InGaZnO4 in a low-density amorphous state at 5.24 g/cm³, O atom (bonded to 1 In, 1 Ga and 1 Zn; 3.60 Å from the defect) at an O vacancy (charge 0; the missing O was bonded to 1 In and 3 Zn; nearest metals Zn at 1.8 Å, In at 1.9 Å, Zn at 2.3 Å and Zn at 2.7 Å); DFT-r2SCAN (remark: such values missed their lab check; a learned potential made the glass); C_Q(¹⁷O) 4.76 MHz; EFG asymmetry parameter η 0.74
bilayer 3R-WS2 with stacking sequence AbA-BcB from bottom to top, under a normal load of 4 GPa, stacking sequence read from the bottom, uppercase = anion; optB86b-vdW (remark: not checked against measurements); Δφ (electrostatic potential in vacuum, above minus below) -110.2 mV; interlayer shear mode frequency in the rigid-layer approximation 27.0 cm-1; interlayer breathing mode frequency in the rigid-layer approximation 46.7 cm-1; energy separation of the two uppermost valence bands at the K point 129 meV; mean on-site electrostatic potential of the top layer with respect to that of the bottom layer -108.3 mV
[Ni(H3SiO4)2(H2O)4] dissolved in water, octahedral, triplet, ligand bound by 1 O and 1 OH, protonated at O ×5 and coordinated O; ligand, in any protonation state: silicate; ωB97M-V/SMD//B3LYP-D4 with no outer waters; Ni–O(ligand) Wiberg bond index 0.21; Wiberg bond order from Ni to the ligand's OH 0.14; lowest Ni–OH2 Wiberg bond index 0.15; maximum Ni–OH₂ Wiberg bond index 0.17
dried amorphous SiO2 surface exposing strained Si sites (free OH density 1.4 nm⁻²), reaction O-H* + Ru(tmm)(CO)3 → O-Ru(CO)3(tmm·H)* (Ru(tmm)(CO)3 = tricarbonyl(trimethylenemethane)ruthenium) at a full inhibitor layer of aniline (bound by aniline → C6H6N* + H*; 1.4 per nm²), surface cell area 1.45 nm², p = 10 Pa; transition-state theory on r²SCAN+rVV10 (remark: not checked against measurements; a higher saddle may lie on the way; an unconfirmed saddle; one patch of a glass that a learned potential made; the product can fall back, so it assumes a further step that takes 1 s; the slab has a lower form; with estimated vibrations); base-10 logarithm of the per-site net rate in s⁻¹ at 150 °C, assuming no competing reactions -7.8; base-10 logarithm of the per-site net rate in s⁻¹ at 250 °C, assuming no competing reactions -8.7; base-10 logarithm of the per-site net rate in s⁻¹ at 350 °C, assuming no competing reactions -9.5
monoclinic HfO2 (P21/c, #14), interstitial hydrogen next to a fluorine-for-oxygen substitution, charge -1, spin 1/2, on the O site with 3 Hf at a mean 2.08 Å, about C1 symmetry, nucleus: Hf with 6 O at 2.10 to 2.20 Å and 1 F at 2.19 Å, with the most spin; r²SCAN on HSE06 geometries (remark: hardly checked against measurements for such a metal; this charge is never the stable one; the orbital term is left out, and may be large; the isotropic part lacks core polarization); isotropic component of the ¹⁷⁷Hf hyperfine tensor -14.4 MHz; axial part (A∥ − A_iso)/2 of the ¹⁷⁷Hf hyperfine tensor 5.34 MHz
second transition state in the aqueous cleavage of the Si-N bond of Si(OH)3-NH2 (a cluster model of silicon nitride) by HF with H3O⁺, 3 further explicit waters, etchant at 1 mol/L, its parts already together, associative path; at this point: Si-N breaks and H transfer; B3LYP-D4/C-PCM; length of the Si–N bond to the leaving group 2.880 Å; abs(ν_imag) 61 cm-1
Al(CH3)ClF adsorbate on Al3Ti(110), Al-terminated; detailed balance with unit sticking on RPBE//rev-vdW-DF2 (remark: the same calculation in rev-vdW-DF2 missed its lab check on binding energies); log10 of the desorption rate constant in s⁻¹ at 200 °C 6.8; log10 of the desorption rate constant in s⁻¹ at 300 °C 8.6; log10 of the desorption rate constant in s⁻¹ at 400 °C 9.8
wurtzite AlN with La on 25% of the cation sites, with the dopants filling adjacent basal planes in turn, stress-free, Al36La12N48 cell, lowest unconstrained path found for polarization reversal in 48 formula units; r²SCAN+rVV10 (remark: not checked against measurements; the path passes a structure below both polar states); energy barrier for polarization reversal 67.8 meV per formula unit
Si3N4 in non-crystalline form, one Ne atom, bottleneck geometry for a single cell: centre to nearest atom of the empty glass 2.01 Å, ring composition 5 Si and 5 N, shortest guest–glass separation Ne···N 2.23 Å; r²SCAN+rVV10 (remark: a learned potential made the glass); diffusion jump length λ 3.7 Å; largest net host-atom displacement for the hop across the barrier 0.2 Å; energy barrier for that single jump from its higher-energy side at coarser settings 0.83 eV; single-hop migration barrier from the deeper site (coarser settings) 2.26 eV
gas-phase dissociative ionization e⁻ + SiF3(dmae) → SiF3⁺ + dmae + 2 e⁻, dmae: 2-dimethylaminoethoxo; PBE0-D3(BJ)//ωB97X-D3(BJ) (remark: not checked against measurements); 0 K thermochemical threshold energy 14.46 eV
second intermediate in the aqueous cleavage of the Si-O bond of Si(OH)2F-OSiH3 (a cluster model of SiO2) by acid hydrolysis with H3O⁺, 2 further explicit waters, etchant at 1 mol/L, associative path; at this point: adduct; ωB97M-V/SMD//B3LYP-D4; WBI(Si–O_leaving) 0.36; intrinsic atomic orbital partial charge on the central silicon atom 1.94 e; net atomic charge of the leaving O from IAO population analysis -0.83 e
pristine tungsten (110) substrate, surface W atom (bonded to 10 W, and to O of the adsorbate; 0.1 Å above the adsorbate-free surface's top heavy atom) beside intact adsorbed SiMe3(OMe), adsorbed at a surface density of 0.88 × 10¹⁴ per cm²; PBEsol ΔSCF on r²SCAN+rVV10 geometries (remark: its lab check passed, but had no case like this); W 4f7/2 binding energy (referenced to the Fermi level, calibrated to one measured line) 31.40 eV; ΔBE(W 4f7/2) vs. the substrate peak 0.01 eV
the gas-phase reaction CH3C(CH2)NC(CH3)NCCH2 → CH3C(CH2)NCCH2 + CH2CNH; r²SCAN+rVV10//PBE0-D3(BJ) (remark: not checked against measurements); ΔH_298K of reaction 123.1 kJ mol⁻¹
amorphous Al2O3 with 7.2 OH per nm², reaction O-H* + AlMe2(OiPr) → O-AlMe(OiPr)* + CH4 (AlMe2(OiPr) = isopropoxodimethylaluminium) at a full inhibitor layer of aniline (bound by aniline + OH* → C6H6N* + H2O; 4.5 per nm²), less one molecule per cell,, 1.11 nm² cell; ωB97M-V//r²SCAN+rVV10 (remark: not checked against measurements; one patch of a glass that a learned potential made; other bonds change too; the slab has a lower form); energy change of reaction from isolated reactants to adsorbed products -1.59 eV; energy of the separated products relative to the separated reactants -2.74 eV
bare NiSi(010), in the setting Pnma, whose b is the shortest axis, reaction Ru(tmm)(CO)3 → Ru(tmm)(CO)2* + CO* (with further changes of bonds; Ru(tmm)(CO)3 = tricarbonyl(trimethylenemethane)ruthenium), 1.13 nm² cell, gas at 10 Pa; transition-state theory on optB88-vdW//r²SCAN+rVV10 (remark: r2SCAN+rVV10 missed its lab check on sticking probabilities; a lower, reacted state exists; other bonds change too; the slab has a lower form); log10 kr (reverse reaction, kr in s⁻¹) at 250 °C 7.0
breaking of the Si-N bond of the SiN_x model cluster SiF3-NHSiH3 by the HF/H3O⁺ pair in water, 3 additional explicit water molecules, 1 M preassociated etchant, associative pathway; ωB97M-V/SMD//B3LYP-D4 (remark: this method missed its lab check; the vibrations don't confirm a saddle); Eel(TS1) − Eel(separated reactants) for Si–F bond formation with H transfer -25.8 kJ mol⁻¹
MoSi2, (110) surface, C11b structure, unreconstructed; DFT-PBEsol (remark: not checked against measurements); vacuum work function 4.24 eV
the reaction CCNH2* → CNH2* + C* on Co(0001); r²SCAN+rVV10//rev-vdW-DF2 (remark: not checked against measurements); reaction energy at infinite separation of the adsorbed species 0.70 eV
C (Fd-3m, #227), stretched equally in all directions within (111), thickness unconstrained; DFT-r2SCAN; minimum phonon frequency over q-points commensurate with a small supercell at a biaxial strain of 16% (excluding acoustic modes at Γ, imaginary given as negative) 12.77 THz
tetragonal (P42/nmc) ZrO2 with Al on 6.25% of the cation sites and compensating vacancies on 1.56% of the O sites, clamped to the polar phase's (111) plane at +1% biaxial strain, in its own lowest orientation, one quasi-random Zr30Al2O63 cell; DFT (LDA) (remark: not checked against measurements); smallest pseudocubic lattice constant 5.030 Å; intermediate axis length of the pseudocubic unit cell 5.039 Å; long-axis lattice parameter of the pseudocubic cell 5.137 Å
second transition state in the aqueous cleavage of the Ge-H bond of Ge(SiH3)2(OH)-H (a cluster model of SiGe) by HF, 3 further explicit waters, etchant at 1 mol/L, associative path; at this point: Ge-H breaks and 4 H transfers; ωB97M-V/SMD//B3LYP-D4; WBI(Ge–H_leaving) 0.43; intrinsic atomic orbital partial charge on the central germanium atom 0.75 e; net atomic charge of the leaving H from IAO population analysis -0.29 e
amorphous indium zinc oxide with an atomic In:Zn ratio of 1:1, O atom (neighbours Zn at 1.92 Å (which has 4 O), Zn at 2.09 Å (4 O), In at 2.25 Å (6 O), In at 2.36 Å (6 O)), non-defective cell, melt-quench realization 1, spectrum broadened by 1 eV, photon energies calibrated using the experimental ZnO peak; LAK with a full core hole on r²SCAN geometries (remark: such values missed their lab check; a learned potential made the glass); O K-edge absorption onset at a cross section of 0.25 Mb 531.34 eV; O K-edge XAS intensity-weighted average energy (IWAE, 528–548 eV) 538.04 eV; location of the 1st of 3 maxima in the O K-edge absorption cross-section 533.1 eV; E_peak (O K-edge XAS, 2nd of 3 peaks) 535.5 eV; O K-edge absorption peak energy (3rd of 3 peaks) 543.1 eV
4H-SiC (P63mc) with Sn on 0.781% of the Si sites (3.8×10²⁰ cm⁻³), periodic array of neutral dopants, site beside 4 C (hexagonal), at the undoped r2SCAN lattice, site symmetry 3m, no spin-orbit coupling; TASK on r²SCAN geometries (remark: not checked against measurements; another form is close in energy, and other methods may prefer it); shift of the valence band maximum on doping, referenced to the host atomic cores 0.004 eV; unfolded spectral weight of the valence band maximum 99 %; percentage contribution of tin to the valence band maximum (VBM) 0.9 %; host-core-aligned shift of the conduction band minimum (CBM) with doping 0.004 eV; spectral weight retained by the conduction band edge 99 %; percentage contribution of tin to the conduction band minimum (CBM) 0.8 %
Pca2₁ HfO2 with 3.12% Gd on cation sites and 1.56% F on anion sites, zero pressure, one Hf31GdO63F SQS; DFT-PBEsol (remark: not checked against measurements); a 5.239 Å; cell length b 5.031 Å; c-axis lattice parameter 5.057 Å
wurtzite GaN (P63mc), vacancy of Ga next to a vacancy of N, net spin 2 μB at charge +2 and 1 μB at charge +1; HISS (remark: such values missed their lab check); PL band width W(0 K) for electron capture by the +2 state 0.44 eV; emission FWHM at 0 K for hole capture in charge state +1 0.42 eV
polar Pca2₁ phase of ZrO2 with 9.38 cat.% Ba and compensating vacancies on 4.69% of O sites, zero stress, single Zr29Ba3O61 SQS, single domain, axis 1 ∥ long axis, axis 3 ∥ P (fluorite reference); DFT-r2SCAN (remark: not checked against measurements; the polar phase is strongly distorted); piezoelectric coefficient d33 -2.1 pm/V; piezoelectric coefficient d31 1.9 pm/V; piezoelectric coefficient d32 -3.9 pm/V; piezoelectric coefficient d15 6.5 pm/V; piezoelectric coefficient d24 7.2 pm/V; film piezoelectric modulus d33,f under substrate clamping, along c -2.83 pm/V
the reaction Ru(Me-amd)2* + O* → Ru(CH3NC(CH3)NCH2)(Me-amd)* + OH* on Ru(10-11), Me-amd: N,N'-dimethylacetamidinate; optB88-vdW//rev-vdW-DF2 (remark: the same calculation in rev-vdW-DF2 missed its lab check); ETS − EIS, with the reactants adsorbed separately as the initial state 1.25 eV
gas-phase reaction AlMe2(OH) → AlMe2 + OH; PBE0-D3(BJ) (remark: not checked against measurements); DH_298 (bond dissociation enthalpy) 522.7 kJ mol⁻¹; entropy change of the reaction at 298 K and 1 bar 144 J/(mol K)
Si (Fd-3m, #227), arsenic impurity on a silicon site at a pure-edge Lomer dislocation, Burgers vector 1/2⟨110⟩, line along ⟨110⟩, glide plane (001), core structure: 5/7 ring, one defect per 15.4 Å of line; DFT-r2SCAN (remark: this method missed its lab check; the crystal between the cell's cores is strongly sheared); dislocation binding energy for a Fermi level 0.21 eV above the valence band maximum, positive if attractive 0.32 eV; dislocation binding energy for a Fermi level 0.54 eV above the valence band maximum, positive if attractive 0.32 eV
layer of NH3 adsorbed on the scandium/silicon-terminated (010) facet of ScSi (indexed with c < a < b), lateral cell area: 1.16 nm²; RPBE//rev-vdW-DF2 (remark: not checked against measurements; the program warned about an electronic state); average binding energy per adsorbate at 5.2 per nm², with negative meaning bound -0.58 eV; average binding energy per adsorbate at 6.9 per nm², with negative meaning bound -0.51 eV; average binding energy per adsorbate at 7.7 per nm², with negative meaning bound -0.37 eV
F⁻-promoted hydrolytic cleavage of the Si–N bond of Si(NH2)3-NH2 (a cluster representing silicon nitride) in water, associative pathway, 3 additional explicit waters, etchant concentration 1 mol/L; LC-ωPBE-D3(BJ)/SMD//B3LYP-D4 (remark: this method missed its lab check; ωB97M-V's Si-N barriers are far below those from measured etch rates); maximum Gibbs energy rise from the reactants or any minimum to a later transition state at 25 °C 92.1 kJ mol⁻¹; base-10 logarithm of the per-bond Eyring rate in s⁻¹ at 25 °C and an etchant concentration of 1 mol L⁻¹ -3.3
gas-phase dissociative ionization e⁻ + Al(NEt2)2 → Al(NEt2) + NEt2⁺ (rearranged) + 2 e⁻; B2GP-PLYP-D3(BJ)//ωB97X-D3(BJ) (remark: not checked against measurements); 0 K thermochemical threshold energy 7.06 eV